Crystal	Symmetry	Case	Functional	Result	lab value
BaRu<sub>2</sub>SiC	Cmcm	-	DFT (PBEsol)	density 7.57 g/cm³; energy above competing phases 243 meV/atom; states at Fermi level 0.79 per eV per atom	-
Sr<sub>2</sub>Pt<sub>2</sub>Al	Immm	-	DFT (PBEsol)	density 8.49 g/cm³; energy above competing phases 24 meV/atom; states at Fermi level 0.45 per eV per atom	-
half-Heusler LiMgAs	-	-	DFT (r2SCAN)	density 3.01 g/cm³; energy above competing phases -88 meV/atom; cohesive energy 2.95 eV/atom	-
AlRuO3	R32	-	DFT (r2SCAN)	density 6.18 g/cm³; energy above competing phases 103 meV/atom; cohesive energy 5.77 eV/atom	-
Al2TiO5	Cc	-	DFT (r2SCAN)	density 4.05 g/cm³; energy above competing phases 22 meV/atom; cohesive energy 6.55 eV/atom	Al2TiO5 (phase not stated): density 3.67 g/cm³ (298 K, orthorhombic)
Cs<sub>2</sub>ZnSnSe<sub>4</sub>	I-42m	-	r²SCAN+rVV10	density 5.05 g/cm³; cohesive energy 3.20 eV/atom	-
Mg<sub>2</sub>Be<sub>3</sub>Te<sub>5</sub>	P2<sub>1</sub>	-	r²SCAN+rVV10	density 4.49 g/cm³; energy above competing phases 43 meV/atom; cohesive energy 3.43 eV/atom	-
Ba<sub>5</sub>Sr<sub>7</sub>Sc<sub>2</sub>In<sub>2</sub>Ir<sub>4</sub>O<sub>24</sub>	P2	NM calculation	DFT (r2SCAN)	density 7.15 g/cm³; cohesive energy 5.51 eV/atom	-
CuPtO3	P-1	-	r²SCAN+U	density 9.41 g/cm³; energy above competing phases 58 meV/atom	-
AlMo<sub>3</sub>Si<sub>2</sub>ON<sub>8</sub>H<sub>3</sub>	Cm	-	r²SCAN+D4	density 4.89 g/cm³	-
hexagonal gallium(II) sulfide	-	-	rev-vdW-DF2	density 3.85 g/cm³; energy above competing phases -91 meV/atom	density 3.86 g/cm³ (hexagonal (lamellar))
ScOF (scandium oxyfluoride)	Pmmn	-	r²SCAN+rVV10	density 3.86 g/cm³; cohesive energy 6.72 eV/atom	-
Sr<sub>6</sub>MgTh<sub>6</sub>F<sub>30</sub>	R-3	-	r²SCAN+rVV10	density 6.46 g/cm³; energy above competing phases 110 meV/atom; cohesive energy 5.86 eV/atom	-
AgBiCu<sub>23</sub>As<sub>7</sub>S<sub>32</sub>	Cmm2	-	r²SCANh	density 4.60 g/cm³; energy above competing phases 44 meV/atom	-
Ni<sub>3</sub>Ir<sub>13</sub>	Amm2	-	DFT (r2SCAN)	density 20.27 g/cm³; energy above competing phases 80 meV/atom; cohesive energy 6.59 eV/atom; states at Fermi level 1.09 per eV per atom	-
Na<sub>2</sub>Ca<sub>6</sub>Mn<sub>8</sub>H<sub>3</sub>Si<sub>15</sub>BO<sub>45</sub>	P1	-	r²SCAN+U	density 3.40 g/cm³; energy above competing phases 24 meV/atom	-
Tl<sub>3</sub>VO<sub>4</sub> (thallium(I) orthovanadate)	Imm2	-	r²SCAN+rVV10	density 7.99 g/cm³; energy above competing phases -32 meV/atom; cohesive energy 4.59 eV/atom	-
Pt5Ga3	Pmmm	-	DFT (r2SCAN)	density 16.49 g/cm³; cohesive energy 5.13 eV/atom; states at Fermi level 0.242 per eV per atom	-
KAg	Fm-3m	-	r²SCAN+rVV10	density 3.10 g/cm³; cohesive energy 1.75 eV/atom	-
Ni<sub>6</sub>O<sub>5</sub>	P4/mmm	-	DFT (r2SCAN)	density 7.06 g/cm³; energy above competing phases 46 meV/atom; cohesive energy 4.84 eV/atom; states at Fermi level 0.07 per eV per atom	-
Ba7GdZr2Ti6O23N	Cm	-	DFT (r2SCAN)	density 6.07 g/cm³; energy above competing phases 38 meV/atom; cohesive energy 6.56 eV/atom	-
BaYHO<sub>2</sub>	P3<sub>2</sub>21	-	DFT (r2SCAN)	density 5.20 g/cm³; energy above competing phases 37 meV/atom; cohesive energy 5.50 eV/atom	-
ScZr<sub>2</sub>Co<sub>3</sub>Sb<sub>3</sub>	Imm2	-	DFT (r2SCAN)	density 7.62 g/cm³; energy above competing phases 57 meV/atom; cohesive energy 4.84 eV/atom; states at Fermi level 0.85 per eV per atom	-
Ag2O(SO4)2	I41md	-	DFT (r2SCAN)	density 3.03 g/cm³; energy above competing phases 162 meV/atom; cohesive energy 3.64 eV/atom	-
MoIr<sub>2</sub>	Cmcm	-	DFT (r2SCAN)	density 18.35 g/cm³; energy above competing phases -11 meV/atom; cohesive energy 6.99 eV/atom; states at Fermi level 0.54 per eV per atom	-
Mg8Ni7RuRh8In8	I-4m2	-	DFT (r2SCAN)	density 8.44 g/cm³; energy above competing phases 19 meV/atom; cohesive energy 3.98 eV/atom; states at Fermi level 0.33 per eV per atom	-
GaAl<sub>31</sub>Sb<sub>38</sub>	R3	-	r²SCAN+rVV10	density 4.41 g/cm³; energy above competing phases 35 meV/atom; cohesive energy 3.40 eV/atom	-
θ-tantalum nitride	-	-	DFT (r2SCAN)	density 15.03 g/cm³; cohesive energy 7.67 eV/atom; states at Fermi level 0.027 per eV per atom	TaN (hexagonal, P-62m): cohesive energy 7.8 eV per atom (atomization enthalpy at 298 K, thermochemical cycle); TaN (phase not stated): density 14.4 g/cm³
GaBS<sub>2</sub>	P6<sub>3</sub>mc	-	r²SCAN+rVV10	density 3.49 g/cm³; energy above competing phases 264 meV/atom; cohesive energy 4.27 eV/atom	-
PdHf<sub>31</sub>O<sub>64</sub>	Cmm2	-	DFT (r2SCAN)	density 10.34 g/cm³; energy above competing phases 57 meV/atom; cohesive energy 7.63 eV/atom	-
AlHf6TiN10	Cm	-	DFT (r2SCAN)	density 10.09 g/cm³; cohesive energy 6.99 eV/atom; states at Fermi level 0.062 per eV per atom	-
SrTiSiO5	C2/c	-	DFT (r2SCAN)	density 4.15 g/cm³; cohesive energy 6.47 eV/atom	-